{"formula": "otherwise adsorbate-free Si0.5Ge0.5(001) 2×1 surface, epitaxially strained to Si (−2.0%)", "case": "reaction PH* → P* + H* (decomposition of an adsorbed fragment; the group's H moves to a surface Si atom that is two bonds from its site) bridging the two atoms of one dimer (Si and Si), 2.36 nm² surface cell", "xc": "r2SCAN+rVV10", "remark": "this method missed its lab check on barriers; one random arrangement of the alloy; the path was followed in a higher electronic state", "E_act [eV]": 0.99, "backward reaction barrier [eV]": 1.08}
{"formula": "reaction HCN* → CH* + N* on Si-terminated ZrSi2(021) (axes c < a < b)", "xc": "rev-vdW-DF2", "remark": "this method missed its lab check", "forward activation barrier from the adsorbed reactant [eV]": 1.24, "apparent activation barrier, referenced to the gas-phase reactant [eV]": -0.57}
{"formula": "reaction Sc(CH3C(O)CHC(CH2)O)(acac)* → Sc(acac)* + CH3C(O)CHC(CH2)O* on Al/Sc-terminated Al3Sc(111)", "case": "acac: acetylacetonate", "xc": "rev-vdW-DF2", "remark": "this method missed its lab check", "forward activation barrier from the adsorbed reactant [eV]": 2.04}
{"formula": "outward diffusion of O at the Ru/Si-terminated CsCl-type RuSi(110) surface", "case": "1.4 O atoms/nm², from the lowest-energy site at a depth of 2.15–4.3 Å to the lowest-energy site within 2.15 Å below the surface", "xc": "BEEF-vdW + harmonic transition-state theory on rescaled rev-vdW-DF2 geometries and vibrations", "remark": "not checked against measurements", "log₁₀(k/s⁻¹) at 200 °C": 9.2, "log₁₀(k/s⁻¹) at 300 °C": 9.9, "log₁₀(k/s⁻¹) at 400 °C": 10.3}
{"formula": "ZnF2(110)", "case": "reaction Zn* + 2 F* + Al(CH3)3(g) → Zn vacancy + ZnF(CH3)(g) + AlF(CH3)2(g) at a top Zn atom (originally bonded to 5 F), 1.65 nm² cell", "xc": "RPBE//r2SCAN+rVV10", "remark": "r2SCAN+rVV10 missed its lab check on which materials etch", "overall energy of reaction per atom etched [eV]": 0.34}
{"formula": "Rh on Nb(100) in pseudomorphic registry", "xc": "PBEsol", "remark": "the same calculation in r2SCAN+rVV10 missed its lab check on wetting", "ΔE per atom for adding monolayer 1 from unstrained bulk metal (< 0 for wetting) [eV]": -1.16, "differential formation energy per atom of monolayer 2 (reference: unstrained bulk metal) [eV]": 0.69, "differential formation energy per atom of monolayer 3 (reference: unstrained bulk metal) [eV]": 0.26, "Δγ = (E_ML/sub − E_sub − N E_bulk)/A [J m-2]": -1.74, "first-layer binding energy per atom with respect to isolated gas-phase atoms (positive if bound) [eV]": 7.84, "overlayer-to-subsurface energy difference per atom, E_sub − E_surf, for the first ML capped by one substrate layer [eV]": 0.77}
{"formula": "step from cyclo[CCCH(O)CHCHCH]* and O* (initial state) to cyclo[CCCCH(O)CHCH]* and OH* (final state) on the Mo(321) facet", "xc": "RPBE//rev-vdW-DF2", "remark": "not checked against measurements", "ΔE of reaction with adsorbates at infinite separation [eV]": 0.72}
{"formula": "intermediate of the gas-phase reaction RuCp2 + Si(NH2)4 → Ru(NH2)Cp + Si(NH2)3(cyclo[CHCHCHCHCH])", "case": "singlet, with both the old and the new bonds; second reactant: a molecular model of an amino group; surface modeled: silicon nitride", "xc": "PW6B95-D3(BJ)//ωB97X-D3(BJ)", "remark": "not checked against measurements", "enthalpy relative to the separated reactants at 298 K [kJ mol⁻¹]": 193.5}
{"formula": "gaseous Mn(allyl)", "case": "name: (allyl)manganese", "xc": "ωB97M-V//ωB97X-D3(BJ)", "Mn 4s weight in the hole orbital created by vertical ionization [%]": 81, "C 2p weight in the hole orbital created by vertical ionization [%]": 8, "fraction of the vertically ionized orbital outside the occupied free-atom shells [%]": 7, "rms radius of the orbital vacated by ionization without geometry relaxation [Å]": 1.9}
{"formula": "gas-phase reaction ZnH(NiPr2) → ZnH2 + iPrN=CMe2", "xc": "ωB97M(2)//PBE0-D3(BJ)", "remark": "not checked against measurements", "enthalpy of activation at 298 K (one step) [kJ mol⁻¹]": 162.4}
{"formula": "CoCp2 adsorbed on bare Ge(100), with buckled dimers (p(2×2))", "case": "coverage 0.78 per nm², intact", "xc": "r2SCAN+rVV10", "remark": "partly dissociated, with a bond stretched by over 18%; a dense layer's value rather than a lone molecule's", "E_def(surface) [eV]": 0.53, "adsorbate deformation energy [eV]": 2.16, "E_int between the deformed adsorbate and surface [eV]": -4.64, "nonlocal dispersion contribution to the adsorption energy [eV]": -0.59}
{"formula": "a-InGaZnO4 obtained at a quenching rate of 3 K ps⁻¹", "case": "O atom (bonded to 3 In and 1 Ga; 3.63 Å from the defect) at interstitial H (charge -1; as a hydroxyl; nearest metals Ga at 2.4 Å, In at 2.5 Å, Zn at 2.6 Å, In at 2.6 Å and Ga at 3.5 Å)", "xc": "r²SCAN", "remark": "not checked against measurements; a learned potential made the glass; metals trap two of the electrons, and in HSE06 such forms are almost never as stable as charge +1; includes a lasting rearrangement of the glass; without the cell's charged background, about 0.2 eV higher per unit of positive charge; with the core hole its sign may differ", "ΔE_B(O 1s, initial state) with respect to the pristine-film O average [eV]": 0.17, "defect-induced initial-state shift in the O 1s binding energy of the same atom [eV]": -0.12}
{"formula": "amorphous oxide with a metal composition of In:Ga:Zn = 2:1:1", "case": "In atom (neighbours O at 1.99, 2.06, 2.10 and 2.24 Å; nearest metal Ga at 3.15 Å; 2.25 Å from the defect) at an O vacancy (charge +1; the missing O was bonded to 1 In, 1 Ga and 1 Zn; nearest metals Ga at 1.8 Å, In at 2.3 Å, Zn at 2.6 Å, Ga at 3.4 Å and Zn at 3.5 Å)", "xc": "HSE06 on r2SCAN geometries", "remark": "not checked against measurements; a learned potential made the glass; it may ionize in a larger cell; this method's Ga and In couplings were 30 to 70% too small in two measured radicals; the isotropic part lacks core polarization; this form is never the stable one in HSE06", "isotropic ¹¹⁵In HFCC [MHz]": 519, "¹¹⁵In HFCC (smallest-magnitude principal component) [MHz]": 491, "A_mid(¹¹⁵In) (hyperfine principal value of intermediate magnitude) [MHz]": 495, "largest-magnitude principal value of the ¹¹⁵In hyperfine tensor [MHz]": 570}
{"formula": "the aqueous oxidation of the Ge-Ge bond of GeHF2-GeH3 (a cluster model of germanium) by peracetic acid", "case": "3 further explicit waters, etchant at 1 mol/L, multistep oxidation", "xc": "ωB97M-V/C-PCM//B3LYP-D4", "remark": "this method missed its lab check; in ωB97M-V/SMD it lies below a neighboring minimum, so is no barrier from that side", "free energy of TS1 (Ge–O formation with H transfer) relative to the isolated reactants at 25 °C [kJ mol⁻¹]": 39.2}
{"formula": "bare W(110)", "case": "pentakis(dimethylamido)tantalum adsorbed on a full inhibitor layer of (dimethylamino)trimethylsilane (bound by SiMe3(NMe2) → SiC5H14N* + ½ H2; 2.0 per nm²), 1.48 nm² cell, gas at 10 Pa", "xc": "transition-state theory on optB88-vdW//r2SCAN+rVV10", "remark": "not checked against measurements; with estimated vibrations", "log10 of the equilibrium fractional coverage by the intact molecule at 250 °C, ignoring reactions": -8.5}
{"formula": "gaseous WO2(OMe)", "case": "name: methoxodioxotungsten", "xc": "ωB97X-D3(BJ)", "zero-point energy [eV]": 1.304, "lowest harmonic frequency [cm-1]": 42, "max. harmonic vib. freq. [cm-1]": 3151}
{"formula": "Cl atom loss from gaseous RuOCl2 to form RuOCl", "xc": "ωB97M-V//ωB97X-D3(BJ)", "remark": "not checked against measurements; a ground state's spin is unsure", "ΔE_diss(0 K) [eV]": 3.48}
{"formula": "slab model of the monoclinic ZrO2 (-111) surface (P21/c, free-standing, 6 cation layers)", "case": "bare, doped with 1 Al for Zr and 1 interstitial H per 44 Å² cell, dopants in the outermost cation layer", "xc": "LDA on r2SCAN+rVV10 geometries", "remark": "not checked against measurements", "Al dopant formation energy with α-Al2O3 and H2O as sources and monoclinic ZrO2 as sink [eV per Al]": -0.159, "doping-induced change in the vacuum level difference (dopant-side surface minus opposite surface) [eV]": -0.23}
{"formula": "gaseous IrCp(CNMe)", "case": "name: (cyclopentadienyl)(methyl isocyanide)iridium", "xc": "B2GP-PLYP-D3(BJ)//ωB97X-D3(BJ)", "remark": "not checked against measurements; a ground state's spin is unsure", "vertical IP [eV]": 6.15, "adiabatic ionization energy (AIE) [eV]": 5.97, "vertical electron affinity [eV]": 0.82, "adiabatic electron affinity [eV]": 1.58}
{"formula": "dissociation of gaseous Ru(CO)(NH3) into Ru(NH3) and CO", "xc": "ωB97M-V//ωB97X-D3(BJ)", "remark": "not checked against measurements; a ground state's spin is unsure", "ΔE_diss(0 K) [eV]": 2.66}
{"formula": "thermal atomic layer deposition of WSi2 from WCl5 followed by SiH3N(CH3)2 on the Si-terminated (112) surface of tetragonal WSi2", "case": "doses: 10 Pa for 2 s then 100 Pa for 10 s, with 5 s purges", "xc": "a mean-field microkinetic model on optB88-vdW//rev-vdW-DF2 (worse than guessing on published processes)", "remark": "this model missed its lab check; some by-products' volatility is assumed; saturation is unsure, as dense layers rebuild the surface; no growth of WSi2; that may be false, as this functional puts deposition too far uphill; the outcome rests on a by-product's vapour pressure, which is very unsure", "net Si atom uptake per ALD cycle at 200 °C [atoms/nm²]": 0.00, "net W atom uptake per ALD cycle at 200 °C [atoms/nm²]": 0.00}
{"formula": "(Mg, W)-codoped w-AlN with Mg on 37.5% and W on 12.5% of cation sites", "case": "zero external stress, random alloy modelled by one Al24Mg18W6N48 SQS", "xc": "r2SCAN+rVV10", "ECN of Al": 3.8, "average first-shell bond length of Al [Å]": 1.887, "ECN of Mg": 3.8, "average first-shell bond length of Mg [Å]": 2.063, "ECN of W": 3.9, "average first-shell bond length of W [Å]": 1.881}
{"formula": "[RuF4(H2O)2] + F⁻ = [RuF5(H2O)]⁻ + H2O in water", "xc": "ωB97M-V/SMD//B3LYP-D4 with no outer waters", "remark": "this method missed its lab check; the method's mean absolute error on like measurements is 8.1 log units", "log₁₀ K_bind (25 °C)": 16.6, "ΔG° of reaction at 25 °C [kJ mol⁻¹]": -94.6}
{"formula": "otherwise Cl-passivated Si(001)-2×1 surface", "case": "reaction Si2H6(g) → Si2H5* + H* (dissociative adsorption) at the two atoms of one dimer (bare Si and bare Si), 2.36 nm² surface cell", "xc": "HSE06-D3(BJ)//r2SCAN+rVV10 with a CCSD(T) cluster correction", "remark": "not checked against measurements", "adsorption energy of the reactant before it reacts (negative values mean binding) [eV]": -0.70, "E_rxn (product vs. separated reactants) [eV]": -2.49}